When tetragonal Ag2CaZr2 in I4/mmm (same cell size and shape as CaZr2Pt2) is calculated with WC, the density of electronic states g(E) within roughly 0.2 eV on either side of the Fermi level is 1.417 states/eV per atom. When monoclinic CoPdSi2 in P21 is calculated with mBEEF, the density of electronic states g(E) within roughly 0.2 eV on either side of the Fermi level is 0.405 states/eV per atom. When BaSrGa in F-43m is calculated with HSE06 hybrid DFT, the density of electronic states g(E) within roughly 0.2 eV on either side of the Fermi level is 1.124 states/eV per atom, the mean Fermi speed is 2.554 10⁵ m/s, the Hill-averaged shear modulus GH is 9.58 GPa, the Hill-averaged Young's modulus is 24.55 GPa, the elastic modulus C11 is 41.80 GPa and the elastic modulus C12 is 7.23 GPa. We ran r²SCAN+rVV10 on tetragonal Li4NiZn3 in P4/mmm (same cell size and shape as Mg4NiZn3) and found that its density of electronic states g(E) within roughly 0.2 eV on either side of the Fermi level is 0.426 states/eV per atom. We ran HSE06 hybrid DFT on orthorhombic PdV5 in Cmmm and found that its density of electronic states g(E) within roughly 0.2 eV on either side of the Fermi level is 0.635 states/eV per atom. We ran r²SCAN+SOC on rhombohedral Hg4STe3 in R3m (same cell size and shape as Cd4STe3) and found that its density of electronic states g(E) within roughly 0.2 eV on either side of the Fermi level is 0.036 states/eV per atom. When MgAuGa in F-43m is calculated with HISS, the density of electronic states g(E) within roughly 0.2 eV on either side of the Fermi level is 0.332 states/eV per atom and the mean Fermi speed is 12.19 10⁵ m/s. We ran r2SCAN meta-GGA on rhombohedral C2VW in R-3m (same cell size and shape as WTiC2) and found that its density of electronic states g(E) within roughly 0.2 eV on either side of the Fermi level is 0.564 states/eV per atom, its mean Fermi speed is 5.430 10⁵ m/s, its ħω_p (directional average) is 6.989 eV, its free-carrier plasma energy in the ab plane is 7.045 eV, its unscreened plasma frequency along c is 6.876 eV and its ρ0λ averaged over transport directions is 6.054 10⁻¹⁶ Ω m². We ran HSE06 hybrid DFT on Ge3Pb6C in R3m and found that its density of electronic states g(E) within roughly 0.2 eV on either side of the Fermi level is 0.218 states/eV per atom. We ran r2SCAN meta-GGA on trigonal NbRu3TaTi in P3m1 and found that its density of electronic states g(E) within roughly 0.2 eV on either side of the Fermi level is 1.157 states/eV per atom, its ħω_p (directional average) is 4.367 eV, its free-carrier plasma energy in the ab plane is 4.080 eV, its unscreened plasma frequency along c is 4.892 eV, its ρ0λ averaged over transport directions is 8.996 10⁻¹⁶ Ω m² and its bulk resistivity × MFP, basal plane is 9.869 10⁻¹⁶ Ω m². When rhombohedral C2TiW in R-3m is calculated with HSE06 hybrid DFT, the density of electronic states g(E) within roughly 0.2 eV on either side of the Fermi level is 0.231 states/eV per atom and the mean Fermi speed is 7.533 10⁵ m/s. When L11 CuPt in R-3m (pressurized to 3 GPa) is calculated with HSE06 hybrid DFT, the density of electronic states g(E) within roughly 0.2 eV on either side of the Fermi level is 0.293 states/eV per atom and the mean Fermi speed is 10.71 10⁵ m/s. We ran GGA-PBEsol on hexagonal N5Ta2VZr2 in P-6m2 and found that its density of electronic states g(E) within roughly 0.2 eV on either side of the Fermi level is 0.399 states/eV per atom, its Hill-averaged shear modulus GH is 188.3 GPa, its Hill-averaged Young's modulus is 466.7 GPa, its elastic modulus C11 is 537.1 GPa, its elastic modulus C12 is 184.4 GPa and its elastic modulus C13 is 122.1 GPa. We ran LAK on rutile IrO2 and found that its density of electronic states g(E) within roughly 0.2 eV on either side of the Fermi level is 0.485 states/eV per atom. When orthorhombic Al5Ga in Cmmm (same cell size and shape as Al5Si) is calculated with HSE06 hybrid DFT, the density of electronic states g(E) within roughly 0.2 eV on either side of the Fermi level is 0.324 states/eV per atom. We ran optB86b-vdW on VMoN2 in Amm2 and found that its density of electronic states g(E) within roughly 0.2 eV on either side of the Fermi level is 0.491 states/eV per atom.